Simulation summary

Crystal & Case & Method & Remark & ΔE‡ relative to the adsorbed state [eV] & Saddle-point energy relative to the separated reactants [eV] & Backward reaction barrier [eV] & Effective activation energy E_a,eff (largest uphill climb from any state to a later one) [eV] \\
\hline
amorphous SiO2 with 4.1×10¹⁴ F atoms/cm² & etch step (*O)2SiF2 + CF3(g) → (*O)SiF2(CF3) + *O• (CF3• breaking the Si-O back bond, from the Si side; once the site has reacted with 1 HF), at a site where one Si atom starts bonded to F at 1.56, F at 1.57, O at 1.60, O at 1.60 Å, 1.45 nm² cell & RPBE//r²SCAN+rVV10 & r2SCAN+rVV10 missed its lab check on barriers; one patch of a glass that a learned potential made; one site of one small amorphous model; semilocal DFT tends to lower or remove radicals' barriers; the surface is metastable, as it has a lower form & 2.49 & 2.70 & 0.26 & 2.70 \\